Calculated properties

Q: What does DD-r2SCANH with spin-orbit coupling give for chalcopyrite-type ZnGeP2?
A: The E_g^dir − E_g (DD-r2SCANH) is 0.18 eV.

Q: What does an optimally tuned hybrid give for BeCN2 (I-4m2)?
A: The calculated band gap is 6.27 eV.

Q: What does r2SCAN+U+rVV10 give for tetragonal Cu2BaO2 (I41/amd)?
A: The modulus of rigidity (G) is 24 GPa and the Young's modulus E is 65 GPa.

Task: estimate the r²SCAN result for AlTaO4 (Pbcn) (remark: without LO-TO splitting).
Answer: highest-frequency Γ mode without LO–TO splitting 870 cm^-1